Computed values

Formula; Symmetry; System; Functional; Remark; Result
Zr3S4Te2; P-3m1; at 6 GPa; rVV10; -; electronic density of states near the Fermi level (within about 0.2 eV) 0.291 states/eV per atom
MgSnF6; Fm-3m; -; HSE06; -; computed electronic band gap 7.6 eV
Ca2CdZnTe2Se2; Pmm2; -; PBEsol; -; enthalpy of formation -1.0 eV atom⁻¹
InSnSb2; Cmmm; -; LDA; -; computed electronic band gap 0.0 eV
TiRuGe; P-62m; -; r²SCAN; -; computed electronic band gap 0.0 eV
Hg2Zn3S2Te3; R3m; -; SG4; -; computed electronic band gap 0.0 eV
Ba2NiCuAs2; P-6m2; -; PBEsol; without LO-TO splitting; maximum zone-center phonon frequency (no LO-TO splitting) 212 cm-1
Nb3Co2In3; P-62m; -; PBEsol; -; enthalpy of formation -0.1 eV atom⁻¹
Mo4Pt3Ag; Cmm2; -; PBEsol; -; ρ(300 K) 31 uOhm cm
CsKWO2F4; Cm; -1.5% biaxial strain in the (001) plane; PBEsol; without LO-TO splitting; maximum zone-center phonon frequency (no LO-TO splitting) 857 cm-1
Mg5TiSn2; C222; on the lattice of Mg5TiAl2; PBEsol; -; total magnetic moment per atom 0.1 Bohr magnetons per atom
L12 Cu3Al; -; -; HSEsol+SOC; -; electronic density of states near the Fermi level (within about 0.4 eV) 0.243 states/eV per atom
HgZnSSe; R3m; -; Stillinger-Weber (force field); -; volume per atom 24 Å3/atom
Cd3Zn4S7; R3m; -; r²SCAN+rVV10; -; volume per atom 22 Å3/atom
Ag2CuAsTe4; I-4; -; MACE-MPA-0 (machine-learned potential); -; "C44 10.69 GPa; Poisson's ratio (Voigt–Reuss–Hill average) 0.387; longitudinal sound velocity vl (polycrystalline) 2.896 km/s; isotropic aggregate VS 1.243 km/s; Debye temperature ΘD from the average sound velocity 133.6 K"
Sn3Pb2SeTe4; C2/m; -; optB88-vdW; doubtful: the gap is so narrow that the bands may be inverted; reciprocal of the direction-averaged inverse hole effective mass 0.068 m0
SrInSnH; P3m1; -; MACE-MPA-0 (machine-learned potential); without LO-TO splitting; maximum zone-center phonon frequency (no LO-TO splitting) 1000 cm-1
KScS2; P-3m1; -; PBEsol; -; K0 52 GPa
Cd3Mg3S2Se4; P3m1; -; r²SCAN; -; volume per atom 26 Å3/atom
Ta4AuC2S; P-6m2; -; PBEsol; -; computed electronic band gap 0.0 eV
Al2BP3; P3m1; -; DD-PBE0; -; computed minimum direct energy gap 1.920 eV
PdAuCu; I4mm; -; PBEsol; without LO-TO splitting; maximum zone-center phonon frequency (no LO-TO splitting) 217 cm-1
CsRbZn2Sb2; P-3m1; -; PBEsol; -; electron effective mass m* 0.05 m0
In2TeSe; Cm; +3% uniaxial strain along [010], other dimensions held; HSE06+D3; -; lowest zone-center optical phonon frequency (negative if imaginary) 61.15 cm-1